compound	space group	case	functional	result
InGaAl4P6	P1, #1	-	r2SCAN+D3(BJ)	directional harmonic mean hole mass ⟨1/mh*⟩⁻¹ 0.325 mₑ
Zr2Al3	Fdd2	-	optB86b-vdW	density of states within about 0.4 eV of the Fermi energy 0.595 states/eV per atom
Cu2GeS3	Imm2, #44	-	HISS	density of states within about 0.4 eV of the Fermi energy 0.004 states/eV per atom
Hf2ZrN	Pnna, #52	(110) surface, 9.4 Å thick layer	DFT-r2SCAN	average nearest-neighbor distance ⟨dNN⟩ 2.190 Å; film thickness (nucleus to nucleus) 7.962 Å; minimum interatomic distance 2.059 Å